According to RPBE//rev-vdW-DF2, the reaction of surface-bound Si2H6 with one iodine adatom to yield SiH3SiH2 and HI, both adsorbed, on the Si-terminated (210) face of HfSi (b axis shortest, a axis longest) (remark: an adsorbate has partly split; the barrier may be too low, as DFT didn't follow the whole path; the barrier may be far too high, as the path may not begin at the reactant's lowest pose) has a ΔE‡ from the separately adsorbed reactants of 1.80 eV.
At the DD-r²SCAN level, the S–vacancy complex (S_As–V_Ga) in CuAu-I ordered In0.5Ga0.5As in P-4m2, #115 (ordered alloy, lowest-energy configuration for each charge state) (remark: not checked against measurements) shows a (−2/−1) level relative to the valence band maximum of 0.36 eV, a pressure derivative of the (-1/-2) level position above the valence-band maximum of -9 meV/GPa and a pressure coefficient of EC − ε(-1/-2) of 109 meV/GPa.